We ran RPBE//rev-vdW-DF2 on the reaction AlH2(CH3)* → AlH(CH3)* + H* on Al-terminated D023-ZrAl3(110) and found that its barrier height from the adsorbed reactant to the transition state is 0.34 eV and its ETS relative to the gas-phase reactant is -1.42 eV.
When the reaction CH3C(CH2)C(CH3)CH3* → dmbd* + H* on Al/Ru-terminated RuAl(110) (dmbd: 2,3-dimethylbutadiene) is calculated with rev-vdW-DF2 (remark: this method missed its lab check), the barrier height from the adsorbed reactant to the transition state is 0.12 eV.
We ran RPBE//rev-vdW-DF2 on the surface reaction CH₃CH(CH₃)OH(ad) → CH₃CH(CH₂)OH(ad) + H(ad) on ethylbenzene-modified Mo(110) (1.7 molecules nm⁻²) (1.75 nm² cell, PhEt: ethylbenzene) (remark: the search may have missed a lower arrangement of the layer; the reactant is unbound in this method, so this means little) and found that its barrier height from the adsorbed reactant to the transition state is 0.89 eV.
When CH₃CH₂I* → C₂H₅* + I* on EtCp-precovered Ir(111) (1.9 EtCp/nm²) (1.61 nm² cell) is calculated with RPBE//rev-vdW-DF2 (remark: further bonds break past the saddle), the barrier height from the adsorbed reactant to the transition state is 0.56 eV and the Ea,rev (from separately adsorbed products) is 1.40 eV.
When the reaction Rh(CH2CHCHCH2)(Cp)* → Rh(cyclo[CCHCHCHCH])(CH2CHCHCH2)* + H* on Rh(111) is calculated with RPBE//rev-vdW-DF2 (remark: an adsorbate's ring lies on the surface, and has nearly left its metal), the barrier height from the adsorbed reactant to the transition state is 0.69 eV.
We ran RPBE//rev-vdW-DF2 on *SiFI₂ → *SiI₂ + *F on Mo₅Si₃(110) (Si-terminated) and found that its barrier height from the adsorbed reactant to the transition state is 0.26 eV.
We ran RPBE//rev-vdW-DF2 on bond scission in adsorbed CH₃N(CH₂)CHC(CH₂)O yielding CH₃N(CH)CHC(CH₂)O* + H* on the Ni/Si termination of NiSi(010) (Miller indices for b < a < c) and found that its barrier height from the adsorbed reactant to the transition state is 1.32 eV.
When the reaction CoCl2* → CoCl* + Cl* on Si-terminated CoSi2(111) precovered with 9.0 Cl per nm² (1.12 nm² cell) is calculated with optB88-vdW//rev-vdW-DF2 (remark: the same calculation in rev-vdW-DF2 missed its lab check on clean surfaces' barriers; the surface itself rearranges; the layer rearranges into a higher form than its reference, and a lower one may exist; an adsorbed state may be short-lived; the saddle has no imaginary mode on a rigid slab; may include a further rebuilding of the surface; the saddle is mainly another motion than the bond's breaking), the barrier height from the adsorbed reactant to the transition state is 0.82 eV.